PBEsol gives Pb2SSe (Pmn2_1, orthorhombic) a softest optical mode frequency at q = 0 (negative if unstable) of 20.99 cm⁻¹.

PBEsol predicts that K2Cd3SnP4 (Cm) has a softest optical mode frequency at q = 0 (negative if unstable) of 44.43 cm⁻¹.

PBEsol predicts that Sc3Ru2IrAl3 (P-62m, hexagonal) has a softest optical mode frequency at q = 0 (negative if unstable) of 92.84 cm⁻¹.

PET-MAD-S 1.6 (machine-learned potential) predicts that LaPtPdIn (P-6m2, hexagonal) has a softest optical mode frequency at q = 0 (negative if unstable) of 48.08 cm⁻¹.

PBEsol gives Ba2SnTe3 (P-3m1, trigonal) a softest optical mode frequency at q = 0 (negative if unstable) of 41.95 cm⁻¹.

CHGNet 0.3.0 (machine-learned potential) gives RuCoPbO6 (P312) a softest optical mode frequency at q = 0 (negative if unstable) of 25.32 cm⁻¹.

SevenNet-0 (machine-learned potential) gives Y2NiZn (P4/mmm, tetragonal) a softest optical mode frequency at q = 0 (negative if unstable) of 74.06 cm⁻¹.

GAM gives ScZrNi2 (Fm-3m) a softest optical mode frequency at q = 0 (negative if unstable) of 118.6 cm⁻¹.

PET-OMAD-S (machine-learned potential) gives PbCd3S4 (Cm, monoclinic) a softest optical mode frequency at q = 0 (negative if unstable) of 32.79 cm⁻¹.

PBEsol predicts that Mo2CrRuN4 (P-3m1, trigonal) has a softest optical mode frequency at q = 0 (negative if unstable) of 73.52 cm⁻¹.

PBEsol gives Sc4Zr5 (I4/mmm, tetragonal) a softest optical mode frequency at q = 0 (negative if unstable) of 88.04 cm⁻¹.

SevenNet-l3i5 (machine-learned potential) gives ScNb2Si2 (P4/mbm, tetragonal) a softest optical mode frequency at q = 0 (negative if unstable) of 127.3 cm⁻¹.